DFT results

Crystal, Case, Theory, Remark, Result
bare NiAl(110) surface, "ordered monolayer of the phosphonic acid C18H39O3P (R-PO(OH)2 → RPO3* + H2, R = octadecyl), packing density 3.46 molecules/nm², 2 per supercell", rev-vdW-DF2, "the molecules pull a cation off the surface, and may etch it", N_gauche in the tails 0 per cell; avg. no. of bonds to substrate 4 per molecule; average length of the bonds between the molecule's oxygen and surface aluminum 1.90 Å; adsorbate–surface O–Ni bond length 2.30 Å
Rh(111) (clean surface), "ordered monolayer of the sulfonic acid C8H18O3S (R-SO3H → RSO3* + ½ H2, R = octyl), packing density 4.02 molecules/nm², 1 per supercell", rev-vdW-DF2, -, N_gauche in the tails 0 per cell; avg. no. of bonds to substrate 3 per molecule; average length of the bonds between the molecule's oxygen and surface rhodium 2.22 Å
bare α-Al2O3(1-102), "ordered monolayer of the alcohol C8H18O (R-OH → RO* + H*, R = octyl, H* on a surface anion), 4.11 molecules per nm², 1 per cell", rev-vdW-DF2, -, N_gauche in the tails 0 per cell; avg. no. of bonds to substrate 1 per molecule; adsorbate–surface O–Al bond length 1.83 Å
Pt(111) (clean surface), "ordered monolayer of the sulfonic acid C10H5F17O3S (R-SO3H → RSO3* + ½ H2, R = 1H,1H,2H,2H-perfluorodecyl), packing density 3.75 molecules/nm², 1 per supercell", rev-vdW-DF2, includes a rearrangement of the surface, N_gauche in the tails 0 per cell; avg. no. of bonds to substrate 3 per molecule; average length of the bonds between the molecule's oxygen and surface platinum 2.31 Å
Co(0001) (clean surface), "ordered monolayer of the alcohol C10H5F17O (R-OH → RO* + ½ H2, R = 1H,1H,2H,2H-perfluorodecyl), packing density 3.17 molecules/nm², 1 per supercell", rev-vdW-DF2, -, N_gauche in the tails 0 per cell; avg. no. of bonds to substrate 3 per molecule; average length of the bonds between the molecule's oxygen and surface cobalt 2.00 Å
Ta(110) (clean surface), "ordered monolayer of the amine C4H11N (R-NH2 → RNH2*, R = butyl), packing density 4.35 molecules/nm², 1 per supercell", rev-vdW-DF2, -, N_gauche in the tails 0 per cell; avg. no. of bonds to substrate 1 per molecule; adsorbate–surface N–Ta bond length 2.33 Å
adsorbate-free monoclinic ZrO2(-111) surface, "ordered monolayer of the thiol C6H5F9S (R-SH → RS* + H*, R = 1H,1H,2H,2H-perfluorohexyl, H* on a surface anion), packing density 3.38 molecules/nm², 3 per supercell", rev-vdW-DF2, "protons moved, so the layer isn't quite the equation's product", N_gauche in the tails 0 per cell; avg. no. of bonds to substrate 1.67 per molecule; average length of the bonds between the molecule's sulfur and surface zirconium 2.82 Å
Al(111) (clean surface), "ordered monolayer of the thiol C11H24S (R-SH → RS* + ½ H2, R = undecyl), packing density 4.15 molecules/nm², 2 per supercell", rev-vdW-DF2, -, N_gauche in the tails 0 per cell; avg. no. of bonds to substrate 2 per molecule; average length of the bonds between the molecule's sulfur and surface aluminum 2.46 Å